Relaxed structures from a DFT study of Mn at the (11-24)[1-100] symmetric tilt grain boundary in hcp Ru

They can include metastable forms and reference structures, such as a clean host or a free molecule. Learned potentials proposed many of the starting structures, and made any amorphous part.

A periodic cell (1 Mn and 119 Ru atoms, net moment 1.9 μB), relaxed in r2SCAN with the first 20 atoms held:
120
Lattice="4.6836 -6.8859 0 4.6836 6.8859 0 0 0 25.7668" pbc="T T T"
Ru 4.286 -2.728 0
Ru 2.739 0.715 0
Ru 7.423 0.715 0
Ru 4.286 4.158 0
Ru 5.076 -5.179 1.162
Ru 1.949 -1.736 1.162
Ru 6.634 -1.736 1.162
Ru 5.076 1.707 1.162
Ru 4.274 -0.718 1.78
Ru 2.751 2.725 1.78
Ru 7.434 2.725 1.78
Ru 4.275 6.168 1.78
Ru 4.274 -0.718 23.987
Ru 2.751 2.725 23.987
Ru 7.434 2.725 23.987
Ru 4.275 6.168 23.987
Ru 5.076 -5.179 24.605
Ru 1.949 -1.736 24.605
Ru 6.634 -1.736 24.605
Ru 5.076 1.707 24.605
Ru 5.043 -3.053 2.618
Ru 1.981 0.39 2.618
Ru 6.665 0.39 2.618
Ru 5.043 3.833 2.619
Ru 4.254 -5.436 3.559
Ru 2.769 -1.994 3.562
Ru 7.454 -1.992 3.561
Ru 4.256 1.449 3.562
Ru 5.073 -0.929 4.337
Ru 1.952 2.514 4.337
Ru 6.636 2.514 4.338
Ru 5.072 5.957 4.338
Ru 4.299 -3.314 5.193
Ru 2.725 0.129 5.192
Ru 7.409 0.124 5.196
Ru 4.298 3.568 5.196
Ru 5.078 -5.684 6.013
Ru 1.947 -2.243 6.013
Ru 6.628 -2.245 6.013
Ru 5.078 1.199 6.016
Ru 4.289 -1.195 6.879
Ru 2.737 2.251 6.875
Ru 7.421 2.251 6.878
Ru 4.289 5.694 6.877
Ru 5.067 -3.568 7.697
Ru 1.957 -0.121 7.7
Ru 6.644 -0.122 7.699
Ru 5.065 3.32 7.691
Ru 4.293 -5.957 8.56
Ru 2.731 -2.508 8.56
Ru 7.415 -2.517 8.557
Ru 4.291 0.929 8.565
Ru 5.113 -1.444 9.326
Ru 1.924 1.996 9.344
Ru 6.593 2.006 9.329
Ru 5.108 5.443 9.33
Ru 4.33 -3.829 10.278
Ru 2.71 -0.393 10.256
Ru 7.386 -0.364 10.27
Ru 4.308 3.063 10.259
Ru 5.079 -6.175 11.109
Ru 1.925 -2.721 11.117
Ru 6.615 -2.709 11.096
Ru 5.088 0.713 11.104
Ru 4.29 -1.701 11.721
Mn 2.691 1.759 11.711
Ru 7.41 1.755 11.727
Ru 4.282 5.173 11.719
Ru 5.105 -4.161 12.887
Ru 1.949 -0.693 12.897
Ru 6.629 -0.715 12.887
Ru 5.053 2.724 12.891
Ru 4.285 -1.712 14.043
Ru 2.729 1.724 14.023
Ru 7.418 1.734 14.042
Ru 4.292 5.17 14.043
Ru 5.091 0.711 14.649
Ru 5.09 -6.176 14.65
Ru 1.933 -2.731 14.656
Ru 6.622 -2.734 14.652
Ru 4.324 -3.836 15.501
Ru 2.697 -0.392 15.5
Ru 7.385 -0.394 15.497
Ru 4.321 3.043 15.495
Ru 5.112 -1.452 16.438
Ru 1.915 1.993 16.427
Ru 6.597 1.991 16.438
Ru 5.109 5.433 16.44
Ru 4.294 -5.962 17.215
Ru 2.73 -2.518 17.216
Ru 7.414 -2.518 17.215
Ru 4.296 0.926 17.214
Ru 5.069 -3.576 18.064
Ru 1.959 -0.13 18.067
Ru 6.642 -0.131 18.068
Ru 5.065 3.313 18.068
Ru 4.289 -1.201 18.888
Ru 2.735 2.241 18.886
Ru 7.419 2.242 18.888
Ru 4.289 5.685 18.889
Ru 5.079 -5.692 19.756
Ru 1.948 -2.249 19.756
Ru 6.632 -2.249 19.755
Ru 5.078 1.194 19.756
Ru 4.302 -3.321 20.575
Ru 2.724 0.122 20.574
Ru 7.408 0.123 20.576
Ru 4.301 3.565 20.576
Ru 5.073 -0.934 21.428
Ru 1.954 2.51 21.428
Ru 6.637 2.51 21.428
Ru 5.073 5.952 21.428
Ru 4.256 -5.441 22.205
Ru 2.77 -1.998 22.206
Ru 7.454 -1.998 22.206
Ru 4.256 1.444 22.206
Ru 5.045 -3.055 23.149
Ru 1.981 0.388 23.149
Ru 6.665 0.388 23.149
Ru 5.045 3.831 23.149

A periodic cell (1 Mn and 119 Ru atoms, net moment 1.8 μB), relaxed in r2SCAN with the first 20 atoms held:
120
Lattice="4.6836 -6.8859 0 4.6836 6.8859 0 0 0 25.7668" pbc="T T T"
Ru 4.286 -2.728 0
Ru 2.739 0.715 0
Ru 7.423 0.715 0
Ru 4.286 4.158 0
Ru 5.076 -5.179 1.162
Ru 1.949 -1.736 1.162
Ru 6.634 -1.736 1.162
Ru 5.076 1.707 1.162
Ru 4.274 -0.718 1.78
Ru 2.751 2.725 1.78
Ru 7.434 2.725 1.78
Ru 4.275 6.168 1.78
Ru 4.274 -0.718 23.987
Ru 2.751 2.725 23.987
Ru 7.434 2.725 23.987
Ru 4.275 6.168 23.987
Ru 5.076 -5.179 24.605
Ru 1.949 -1.736 24.605
Ru 6.634 -1.736 24.605
Ru 5.076 1.707 24.605
Ru 5.045 -3.053 2.617
Ru 1.981 0.391 2.619
Ru 6.665 0.388 2.62
Ru 5.045 3.829 2.622
Ru 4.258 -5.437 3.561
Ru 2.772 -1.99 3.561
Ru 7.454 -1.991 3.563
Ru 4.255 1.45 3.561
Ru 5.076 -0.928 4.335
Ru 1.956 2.513 4.34
Ru 6.637 2.514 4.339
Ru 5.074 5.958 4.337
Ru 4.3 -3.312 5.19
Ru 2.724 0.125 5.189
Ru 7.411 0.127 5.187
Ru 4.303 3.572 5.193
Ru 5.081 -5.68 6.016
Ru 1.947 -2.248 6.014
Ru 6.63 -2.245 6.016
Ru 5.081 1.19 6.02
Ru 4.291 -1.186 6.872
Ru 2.737 2.25 6.872
Ru 7.424 2.253 6.875
Ru 4.292 5.695 6.878
Ru 5.073 -3.576 7.69
Ru 1.965 -0.127 7.702
Ru 6.64 -0.121 7.691
Ru 5.072 3.328 7.702
Ru 7.418 -2.519 8.544
Ru 4.297 0.945 8.538
Ru 4.292 -5.954 8.553
Ru 2.734 -2.512 8.557
Mn 5.127 -1.428 9.306
Ru 1.914 1.998 9.322
Ru 6.596 1.99 9.325
Ru 5.117 5.443 9.33
Ru 4.325 -3.829 10.28
Ru 2.704 -0.384 10.272
Ru 7.395 -0.386 10.272
Ru 4.332 3.055 10.27
Ru 5.098 -6.172 11.108
Ru 1.941 -2.722 11.111
Ru 6.62 -2.732 11.105
Ru 5.101 0.716 11.119
Ru 4.326 -1.688 11.694
Ru 2.737 1.746 11.72
Ru 7.423 1.743 11.72
Ru 4.293 5.177 11.723
Ru 5.083 -4.163 12.891
Ru 1.942 -0.712 12.897
Ru 6.634 -0.72 12.886
Ru 5.083 2.722 12.881
Ru 4.281 -1.725 14.028
Ru 2.734 1.728 14.044
Ru 7.419 1.727 14.044
Ru 4.29 5.171 14.046
Ru 5.091 -6.177 14.663
Ru 1.934 -2.734 14.655
Ru 6.618 -2.732 14.659
Ru 5.088 0.706 14.656
Ru 4.323 -3.839 15.499
Ru 2.704 -0.399 15.498
Ru 7.384 -0.397 15.499
Ru 4.322 3.045 15.499
Ru 5.108 -1.455 16.43
Ru 1.913 1.988 16.441
Ru 6.595 1.988 16.439
Ru 5.111 5.432 16.441
Ru 4.294 -5.961 17.218
Ru 2.729 -2.519 17.217
Ru 7.412 -2.518 17.217
Ru 4.293 0.924 17.216
Ru 5.066 -3.574 18.07
Ru 1.959 -0.132 18.07
Ru 6.64 -0.132 18.07
Ru 5.064 3.312 18.07
Ru 4.289 -1.203 18.887
Ru 2.736 2.241 18.89
Ru 7.418 2.24 18.89
Ru 4.288 5.684 18.89
Ru 5.078 -5.692 19.757
Ru 1.947 -2.25 19.757
Ru 6.631 -2.249 19.757
Ru 5.078 1.193 19.756
Ru 4.301 -3.321 20.576
Ru 2.724 0.121 20.576
Ru 7.407 0.122 20.576
Ru 4.301 3.565 20.577
Ru 5.072 -0.934 21.429
Ru 1.953 2.509 21.429
Ru 6.636 2.509 21.429
Ru 5.073 5.952 21.43
Ru 4.255 -5.442 22.206
Ru 2.77 -1.998 22.207
Ru 7.454 -1.998 22.207
Ru 4.255 1.444 22.206
Ru 5.045 -3.055 23.149
Ru 1.981 0.388 23.15
Ru 6.664 0.388 23.15
Ru 5.045 3.831 23.149

A periodic cell (1 Mn and 120 Ru atoms, net moment 1.7 μB), relaxed in r2SCAN with the first 20 atoms held:
121
Lattice="4.6836 -6.8859 0 4.6836 6.8859 0 0 0 25.7668" pbc="T T T"
Ru 4.286 -2.728 0
Ru 2.739 0.715 0
Ru 7.423 0.715 0
Ru 4.286 4.158 0
Ru 5.076 -5.179 1.162
Ru 1.949 -1.736 1.162
Ru 6.634 -1.736 1.162
Ru 5.076 1.707 1.162
Ru 4.274 -0.718 1.78
Ru 2.751 2.725 1.78
Ru 7.434 2.725 1.78
Ru 4.275 6.168 1.78
Ru 4.274 -0.718 23.987
Ru 2.751 2.725 23.987
Ru 7.434 2.725 23.987
Ru 4.275 6.168 23.987
Ru 5.076 -5.179 24.605
Ru 1.949 -1.736 24.605
Ru 6.634 -1.736 24.605
Ru 5.076 1.707 24.605
Ru 5.043 -3.055 2.606
Ru 1.982 0.387 2.605
Ru 6.665 0.387 2.606
Ru 5.043 3.831 2.607
Ru 4.254 -5.441 3.544
Ru 2.771 -1.996 3.542
Ru 7.455 -1.997 3.544
Ru 4.256 1.446 3.544
Ru 5.074 -0.931 4.314
Ru 1.952 2.511 4.315
Ru 6.637 2.508 4.322
Ru 5.075 5.952 4.313
Ru 4.298 -3.323 5.167
Ru 2.725 0.121 5.16
Ru 7.409 0.12 5.166
Ru 4.302 3.566 5.165
Ru 5.079 -5.693 5.985
Ru 1.946 -2.254 5.983
Ru 6.627 -2.253 5.978
Ru 5.078 1.191 5.987
Ru 4.283 -1.203 6.833
Ru 2.734 2.241 6.833
Ru 7.422 2.237 6.848
Ru 4.295 5.693 6.83
Ru 1.961 -0.139 7.648
Ru 5.069 -3.574 7.657
Ru 6.64 -0.132 7.658
Ru 5.067 3.308 7.665
Ru 4.299 -5.965 8.517
Ru 2.732 -2.531 8.507
Ru 7.428 -2.525 8.471
Ru 4.288 0.945 8.508
Ru 5.07 -1.416 9.264
Ru 1.927 1.985 9.281
Ru 6.6 1.981 9.303
Ru 5.124 5.421 9.269
Ru 4.308 -3.822 10.223
Ru 2.709 -0.425 10.203
Ru 7.393 -0.4 10.207
Ru 4.325 3.046 10.232
Ru 6.563 -2.764 10.867
Ru 1.956 -2.766 11.047
Ru 5.108 -6.146 11.06
Ru 5.109 0.692 11.076
Ru 4.296 -1.71 11.712
Ru 2.734 1.649 11.688
Ru 7.444 1.701 11.709
Ru 4.409 5.258 11.676
Ru 5.107 -4.175 12.884
Ru 1.968 -0.724 12.884
Ru 6.626 -0.706 12.884
Ru 5.112 2.7 12.884
Mn 2.906 3.829 12.883
Ru 4.297 -1.709 14.055
Ru 2.735 1.65 14.079
Ru 7.446 1.702 14.058
Ru 4.407 5.257 14.091
Ru 5.108 -6.146 14.709
Ru 1.958 -2.764 14.72
Ru 5.109 0.693 14.693
Ru 6.566 -2.762 14.899
Ru 4.309 -3.821 15.545
Ru 4.325 3.046 15.536
Ru 2.712 -0.424 15.565
Ru 7.394 -0.399 15.561
Ru 5.072 -1.415 16.504
Ru 1.928 1.986 16.485
Ru 6.602 1.983 16.463
Ru 5.124 5.422 16.498
Ru 4.3 -5.964 17.25
Ru 2.733 -2.53 17.261
Ru 7.429 -2.524 17.297
Ru 4.29 0.946 17.26
Ru 5.069 -3.572 18.109
Ru 1.962 -0.139 18.119
Ru 6.642 -0.131 18.109
Ru 5.067 3.31 18.101
Ru 4.285 -1.203 18.935
Ru 2.734 2.241 18.934
Ru 7.422 2.238 18.92
Ru 4.296 5.693 18.938
Ru 5.08 -5.692 19.782
Ru 1.948 -2.254 19.784
Ru 6.629 -2.253 19.79
Ru 5.079 1.192 19.78
Ru 4.3 -3.324 20.601
Ru 2.725 0.121 20.607
Ru 7.408 0.12 20.601
Ru 4.305 3.566 20.604
Ru 6.638 2.509 21.444
Ru 5.074 -0.931 21.453
Ru 1.953 2.511 21.452
Ru 5.076 5.952 21.453
Ru 4.255 -5.442 22.222
Ru 2.772 -1.997 22.226
Ru 7.456 -1.997 22.224
Ru 4.256 1.445 22.223
Ru 5.044 -3.056 23.16
Ru 1.982 0.387 23.161
Ru 6.665 0.388 23.162
Ru 5.044 3.83 23.16

A periodic cell (1 Mn and 119 Ru atoms, net moment 1.3 μB), relaxed in r2SCAN with the first 20 atoms held:
120
Lattice="4.6836 -6.8859 0 4.6836 6.8859 0 0 0 25.7668" pbc="T T T"
Ru 4.286 -2.728 0
Ru 2.739 0.715 0
Ru 7.423 0.715 0
Ru 4.286 4.158 0
Ru 5.076 -5.179 1.162
Ru 1.949 -1.736 1.162
Ru 6.634 -1.736 1.162
Ru 5.076 1.707 1.162
Ru 4.274 -0.718 1.78
Ru 2.751 2.725 1.78
Ru 7.434 2.725 1.78
Ru 4.275 6.168 1.78
Ru 4.274 -0.718 23.987
Ru 2.751 2.725 23.987
Ru 7.434 2.725 23.987
Ru 4.275 6.168 23.987
Ru 5.076 -5.179 24.605
Ru 1.949 -1.736 24.605
Ru 6.634 -1.736 24.605
Ru 5.076 1.707 24.605
Ru 5.045 -3.053 2.616
Ru 1.982 0.39 2.616
Ru 6.666 0.389 2.617
Ru 5.044 3.833 2.615
Ru 4.258 -5.439 3.563
Ru 2.771 -1.998 3.563
Ru 7.456 -1.996 3.561
Ru 4.256 1.447 3.559
Ru 5.075 -0.932 4.337
Ru 1.956 2.511 4.338
Ru 6.639 2.51 4.338
Ru 5.074 5.954 4.338
Ru 4.302 -3.319 5.192
Ru 2.728 0.125 5.19
Ru 7.412 0.123 5.189
Ru 4.303 3.567 5.195
Ru 5.082 -5.69 6.009
Ru 1.95 -2.246 6.01
Ru 6.634 -2.247 6.013
Ru 5.08 1.198 6.007
Ru 4.292 -1.199 6.877
Ru 2.741 2.248 6.882
Ru 7.426 2.24 6.881
Ru 4.292 5.688 6.88
Ru 5.071 -3.568 7.695
Ru 1.965 -0.126 7.695
Ru 6.644 -0.118 7.69
Ru 5.07 3.315 7.694
Ru 4.296 -5.957 8.547
Ru 2.74 -2.512 8.554
Ru 7.421 -2.508 8.56
Ru 4.302 0.927 8.552
Ru 5.111 -1.449 9.33
Ru 1.916 1.994 9.327
Ru 6.601 1.993 9.319
Ru 5.125 5.428 9.326
Mn 7.404 -0.394 10.248
Ru 4.333 -3.837 10.269
Ru 2.705 -0.398 10.269
Ru 4.332 3.049 10.268
Ru 5.103 -6.172 11.111
Ru 1.936 -2.736 11.12
Ru 6.632 -2.722 11.141
Ru 5.088 0.698 11.113
Ru 4.295 -1.714 11.721
Ru 2.743 1.72 11.716
Ru 7.43 1.701 11.701
Ru 4.272 5.179 11.707
Ru 5.079 -4.161 12.886
Ru 1.942 -0.72 12.887
Ru 6.628 -0.714 12.893
Ru 5.079 2.73 12.89
Ru 4.284 -1.712 14.048
Ru 2.728 1.735 14.043
Ru 7.407 1.731 14.03
Ru 4.283 5.179 14.039
Ru 5.087 -6.174 14.656
Ru 1.93 -2.73 14.655
Ru 6.612 -2.73 14.662
Ru 5.084 0.716 14.659
Ru 4.314 -3.84 15.497
Ru 2.696 -0.391 15.5
Ru 7.382 -0.391 15.503
Ru 4.319 3.052 15.5
Ru 5.106 -1.451 16.442
Ru 1.907 1.994 16.44
Ru 6.593 1.992 16.436
Ru 5.107 5.436 16.438
Ru 4.291 -5.958 17.217
Ru 2.726 -2.515 17.218
Ru 7.41 -2.516 17.218
Ru 4.29 0.928 17.218
Ru 5.061 -3.571 18.069
Ru 1.955 -0.129 18.07
Ru 6.639 -0.129 18.07
Ru 5.063 3.315 18.069
Ru 4.285 -1.2 18.891
Ru 2.732 2.244 18.89
Ru 7.416 2.244 18.89
Ru 4.286 5.686 18.889
Ru 5.076 -5.69 19.757
Ru 1.945 -2.247 19.757
Ru 6.628 -2.248 19.757
Ru 5.076 1.196 19.757
Ru 4.299 -3.319 20.577
Ru 2.722 0.124 20.576
Ru 7.405 0.124 20.576
Ru 4.299 3.567 20.577
Ru 5.071 -0.932 21.43
Ru 1.951 2.511 21.429
Ru 6.635 2.511 21.429
Ru 5.071 5.953 21.429
Ru 4.254 -5.44 22.206
Ru 2.769 -1.997 22.207
Ru 7.453 -1.997 22.207
Ru 4.254 1.446 22.207
Ru 5.044 -3.054 23.149
Ru 5.044 3.831 23.149
Ru 1.98 0.389 23.15
Ru 6.664 0.389 23.15

A periodic cell (1 Mn and 119 Ru atoms, net moment 3 μB), relaxed in r2SCAN with the first 20 atoms held:
120
Lattice="4.6836 -6.8859 0 4.6836 6.8859 0 0 0 25.7668" pbc="T T T"
Ru 4.286 -2.728 0
Ru 2.739 0.715 0
Ru 7.423 0.715 0
Ru 4.286 4.158 0
Ru 5.076 -5.179 1.162
Ru 1.949 -1.736 1.162
Ru 6.634 -1.736 1.162
Ru 5.076 1.707 1.162
Ru 4.274 -0.718 1.78
Ru 2.751 2.725 1.78
Ru 7.434 2.725 1.78
Ru 4.275 6.168 1.78
Ru 4.274 -0.718 23.987
Ru 2.751 2.725 23.987
Ru 7.434 2.725 23.987
Ru 4.275 6.168 23.987
Ru 5.076 -5.179 24.605
Ru 1.949 -1.736 24.605
Ru 6.634 -1.736 24.605
Ru 5.076 1.707 24.605
Ru 5.044 -3.054 2.616
Ru 1.982 0.388 2.617
Ru 6.665 0.389 2.615
Ru 5.043 3.831 2.617
Ru 4.255 -5.438 3.558
Ru 2.77 -1.994 3.557
Ru 7.453 -1.996 3.558
Ru 4.255 1.448 3.558
Ru 5.072 -0.932 4.334
Ru 1.952 2.511 4.335
Ru 6.636 2.514 4.333
Ru 5.072 5.955 4.333
Ru 4.299 -3.318 5.187
Ru 2.725 0.125 5.188
Ru 7.409 0.126 5.184
Ru 4.299 3.569 5.187
Ru 5.079 -5.69 6.005
Ru 1.946 -2.251 6.01
Ru 6.629 -2.247 6.005
Ru 5.079 1.191 6.009
Ru 4.29 -1.199 6.875
Ru 2.733 2.243 6.871
Ru 7.421 2.243 6.87
Ru 4.289 5.686 6.872
Ru 5.066 -3.573 7.692
Ru 1.957 -0.13 7.693
Ru 6.638 -0.129 7.683
Ru 5.068 3.312 7.691
Ru 4.298 -5.955 8.541
Ru 2.731 -2.513 8.548
Ru 7.415 -2.514 8.539
Ru 4.292 0.931 8.537
Ru 5.112 -1.446 9.331
Ru 1.911 2.001 9.328
Ru 6.602 1.993 9.321
Ru 5.109 5.434 9.32
Ru 7.397 -0.385 10.231
Ru 4.32 -3.837 10.265
Ru 2.696 -0.388 10.262
Ru 4.321 3.048 10.266
Ru 5.081 -6.178 11.107
Ru 1.923 -2.725 11.111
Ru 6.621 -2.747 11.079
Ru 5.082 0.705 11.061
Ru 4.272 -1.722 11.726
Ru 2.734 1.727 11.722
Ru 7.409 1.738 11.725
Ru 4.292 5.173 11.727
Ru 5.093 -4.164 12.884
Ru 1.935 -0.715 12.884
Mn 6.622 -0.7 12.883
Ru 5.075 2.704 12.884
Ru 4.274 -1.72 14.041
Ru 2.738 1.728 14.044
Ru 7.413 1.738 14.042
Ru 4.293 5.175 14.04
Ru 5.081 -6.177 14.661
Ru 1.927 -2.724 14.656
Ru 6.625 -2.746 14.688
Ru 5.083 0.707 14.709
Ru 4.321 -3.835 15.503
Ru 2.698 -0.387 15.506
Ru 7.399 -0.384 15.537
Ru 4.321 3.05 15.502
Ru 5.113 -1.444 16.437
Ru 1.913 2.003 16.438
Ru 6.604 1.994 16.445
Ru 5.11 5.436 16.448
Ru 4.299 -5.954 17.226
Ru 2.732 -2.512 17.219
Ru 7.416 -2.513 17.228
Ru 4.293 0.932 17.231
Ru 5.065 -3.571 18.074
Ru 1.96 -0.129 18.074
Ru 6.64 -0.128 18.083
Ru 5.067 3.314 18.074
Ru 4.291 -1.199 18.892
Ru 2.733 2.244 18.896
Ru 7.421 2.244 18.897
Ru 4.29 5.687 18.895
Ru 5.08 -5.689 19.761
Ru 1.948 -2.25 19.757
Ru 6.631 -2.246 19.762
Ru 5.079 1.193 19.758
Ru 4.302 -3.318 20.582
Ru 2.725 0.125 20.579
Ru 7.409 0.126 20.583
Ru 4.302 3.568 20.582
Ru 5.074 -0.932 21.433
Ru 1.954 2.511 21.432
Ru 6.637 2.514 21.433
Ru 5.074 5.955 21.434
Ru 4.256 -5.438 22.209
Ru 2.771 -1.994 22.21
Ru 7.454 -1.996 22.21
Ru 4.256 1.447 22.209
Ru 5.045 -3.054 23.151
Ru 1.982 0.388 23.15
Ru 6.665 0.389 23.152
Ru 5.045 3.831 23.15

A periodic cell (1 Mn and 119 Ru atoms, net moment 2.1 μB), relaxed in r2SCAN with the first 20 atoms held:
120
Lattice="4.6836 -6.8859 0 4.6836 6.8859 0 0 0 25.7668" pbc="T T T"
Ru 4.286 -2.728 0
Ru 2.739 0.715 0
Ru 7.423 0.715 0
Ru 4.286 4.158 0
Ru 5.076 -5.179 1.162
Ru 1.949 -1.736 1.162
Ru 6.634 -1.736 1.162
Ru 5.076 1.707 1.162
Ru 4.274 -0.718 1.78
Ru 2.751 2.725 1.78
Ru 7.434 2.725 1.78
Ru 4.275 6.168 1.78
Ru 4.274 -0.718 23.987
Ru 2.751 2.725 23.987
Ru 7.434 2.725 23.987
Ru 4.275 6.168 23.987
Ru 5.076 -5.179 24.605
Ru 1.949 -1.736 24.605
Ru 6.634 -1.736 24.605
Ru 5.076 1.707 24.605
Ru 5.045 -3.054 2.618
Ru 1.983 0.39 2.617
Ru 6.666 0.391 2.614
Ru 5.044 3.834 2.616
Ru 4.257 -5.434 3.558
Ru 2.772 -1.993 3.558
Ru 7.456 -1.995 3.558
Ru 4.258 1.451 3.557
Ru 5.077 -0.934 4.341
Ru 1.955 2.512 4.337
Ru 6.64 2.509 4.343
Ru 5.076 5.957 4.334
Ru 4.304 -3.316 5.192
Ru 2.729 0.128 5.188
Ru 7.413 0.126 5.189
Ru 4.305 3.571 5.19
Ru 5.081 -5.693 6.012
Ru 1.95 -2.244 6.007
Ru 6.634 -2.245 6.008
Ru 5.084 1.198 6.008
Ru 4.294 -1.191 6.87
Ru 2.739 2.249 6.873
Ru 7.424 2.247 6.873
Ru 4.3 5.693 6.868
Ru 5.077 -3.563 7.701
Ru 1.962 -0.122 7.699
Ru 6.649 -0.131 7.701
Ru 5.075 3.314 7.701
Ru 4.301 -5.953 8.549
Ru 2.739 -2.513 8.544
Ru 7.415 -2.501 8.533
Ru 4.304 0.945 8.54
Ru 5.117 -1.436 9.308
Ru 1.922 1.999 9.335
Ru 6.611 2.002 9.322
Ru 5.115 5.435 9.318
Ru 2.705 -0.399 10.249
Ru 7.387 -0.396 10.243
Ru 4.337 -3.824 10.271
Ru 4.329 3.052 10.274
Ru 5.103 -6.158 11.109
Ru 1.937 -2.735 11.105
Ru 5.109 0.707 11.106
Mn 6.645 -2.785 11.186
Ru 4.3 -1.694 11.721
Ru 2.758 1.686 11.721
Ru 7.428 1.727 11.718
Ru 4.304 5.207 11.718
Ru 5.071 -4.169 12.915
Ru 1.944 -0.733 12.87
Ru 6.624 -0.707 12.895
Ru 5.077 2.724 12.886
Ru 4.284 -1.722 14.046
Ru 2.713 1.74 14.043
Ru 7.407 1.732 14.044
Ru 4.266 5.165 14.044
Ru 5.081 -6.184 14.669
Ru 1.926 -2.733 14.662
Ru 6.607 -2.732 14.677
Ru 5.08 0.709 14.667
Ru 4.309 -3.842 15.51
Ru 2.694 -0.393 15.492
Ru 7.373 -0.394 15.505
Ru 4.312 3.045 15.504
Ru 5.102 -1.45 16.445
Ru 1.905 1.992 16.445
Ru 6.587 1.991 16.443
Ru 5.103 5.433 16.439
Ru 4.287 -5.962 17.222
Ru 2.721 -2.516 17.22
Ru 7.406 -2.516 17.225
Ru 4.284 0.926 17.22
Ru 5.058 -3.573 18.075
Ru 1.951 -0.13 18.073
Ru 6.635 -0.129 18.076
Ru 5.058 3.313 18.073
Ru 4.282 -1.202 18.893
Ru 2.729 2.242 18.893
Ru 7.413 2.242 18.892
Ru 4.283 5.684 18.893
Ru 5.073 -5.692 19.759
Ru 1.942 -2.25 19.759
Ru 6.625 -2.249 19.761
Ru 5.073 1.194 19.759
Ru 4.297 -3.32 20.579
Ru 2.719 0.122 20.579
Ru 7.403 0.123 20.58
Ru 4.297 3.565 20.579
Ru 5.069 -0.933 21.432
Ru 1.95 2.51 21.432
Ru 6.633 2.51 21.431
Ru 5.069 5.953 21.432
Ru 4.253 -5.441 22.208
Ru 2.767 -1.998 22.208
Ru 7.451 -1.998 22.209
Ru 4.253 1.444 22.208
Ru 5.043 -3.055 23.151
Ru 1.98 0.388 23.15
Ru 6.664 0.389 23.151
Ru 5.043 3.831 23.151

A slab (1 Mn and 119 Ru atoms, net moment 10 μB), relaxed in r2SCAN with the first 20 atoms held:
120
Lattice="4.6836 -6.8859 0 4.6836 6.8859 0 0 0 37.31" pbc="T T F"
Ru 4.282 -0.715 16.455
Ru 2.748 2.728 16.455
Ru 7.431 2.728 16.455
Ru 4.282 6.171 16.455
Ru 5.079 -5.176 17.073
Ru 1.951 -1.733 17.073
Ru 6.635 -1.733 17.073
Ru 5.079 1.71 17.073
Ru 4.288 -2.728 18.237
Ru 2.741 0.715 18.237
Ru 7.425 0.715 18.237
Ru 4.289 4.158 18.237
Ru 5.077 -5.18 19.399
Ru 1.953 -1.737 19.399
Ru 6.638 -1.737 19.399
Ru 5.076 1.706 19.399
Ru 4.279 -0.718 20.015
Ru 2.751 2.725 20.015
Ru 7.434 2.725 20.015
Ru 4.279 6.168 20.015
Ru 4.289 -1.723 6.493
Ru 2.745 1.719 6.493
Ru 7.429 1.719 6.493
Ru 4.289 5.163 6.493
Ru 5.061 -6.206 7.265
Ru 1.971 -2.763 7.265
Ru 6.655 -2.763 7.265
Ru 5.061 0.68 7.265
Ru 4.315 -3.808 7.983
Ru 2.716 -0.366 7.981
Ru 7.4 -0.366 7.981
Ru 4.315 3.078 7.983
Ru 5.088 -1.439 8.863
Ru 1.945 2.004 8.863
Ru 6.629 2.004 8.863
Ru 5.088 5.446 8.863
Ru 4.295 -5.951 9.701
Ru 2.737 -2.508 9.7
Ru 7.421 -2.508 9.701
Ru 4.295 0.935 9.701
Ru 5.074 -3.574 10.541
Ru 1.958 -0.131 10.541
Ru 6.642 -0.131 10.541
Ru 5.074 3.312 10.541
Ru 4.296 -1.192 11.364
Ru 2.735 2.251 11.364
Ru 7.419 2.251 11.364
Ru 4.296 5.694 11.364
Ru 5.087 -5.692 12.214
Ru 1.945 -2.248 12.214
Ru 6.628 -2.248 12.215
Ru 5.087 1.194 12.214
Ru 4.302 -3.312 13.053
Ru 2.729 0.131 13.053
Ru 7.413 0.131 13.053
Ru 4.302 3.574 13.053
Ru 5.076 -0.923 13.898
Ru 1.956 2.52 13.898
Ru 6.639 2.52 13.898
Ru 5.076 5.963 13.898
Ru 4.259 -5.43 14.676
Ru 2.771 -1.987 14.676
Ru 7.455 -1.987 14.677
Ru 4.26 1.456 14.676
Ru 5.048 -3.057 15.612
Ru 1.982 0.387 15.612
Ru 6.666 0.386 15.611
Ru 5.048 3.829 15.612
Ru 5.046 -3.055 20.857
Ru 1.983 0.386 20.858
Ru 6.666 0.389 20.855
Ru 5.045 3.832 20.856
Ru 4.257 -5.435 21.795
Ru 2.771 -1.99 21.794
Ru 7.453 -1.991 21.796
Ru 4.259 1.451 21.797
Ru 5.073 -0.931 22.578
Ru 1.954 2.513 22.579
Ru 6.636 2.515 22.575
Ru 5.074 5.956 22.575
Ru 4.301 -3.315 23.426
Ru 2.724 0.129 23.427
Ru 7.406 0.13 23.424
Ru 4.301 3.571 23.423
Ru 5.082 -5.681 24.243
Ru 1.943 -2.246 24.248
Ru 6.627 -2.237 24.244
Ru 5.083 1.199 24.248
Ru 4.296 -1.197 25.117
Ru 2.731 2.249 25.111
Ru 7.415 2.248 25.109
Ru 4.29 5.691 25.108
Ru 5.074 -3.586 25.941
Ru 1.951 -0.13 25.937
Ru 6.629 -0.133 25.938
Ru 5.074 3.305 25.936
Ru 4.295 -5.957 26.769
Ru 2.723 -2.509 26.77
Ru 7.407 -2.505 26.782
Ru 4.295 0.929 26.76
Ru 5.081 -1.438 27.619
Ru 1.946 2.011 27.615
Ru 6.628 1.994 27.614
Ru 5.078 5.444 27.593
Ru 4.283 -3.836 28.435
Ru 4.282 3.064 28.445
Ru 2.735 -0.374 28.451
Ru 7.412 -0.362 28.46
Ru 5.042 -6.195 29.315
Ru 6.656 -2.761 29.325
Ru 1.952 -2.736 29.319
Ru 5.055 0.696 29.295
Ru 4.274 -1.752 30.041
Ru 4.339 5.168 30.013
Ru 2.724 1.746 30.073
Ru 7.384 1.805 30.059
Ru 5.077 -4.117 30.801
Ru 1.948 -0.647 30.819
Ru 5.079 2.763 30.809
Mn 6.601 -0.667 30.953
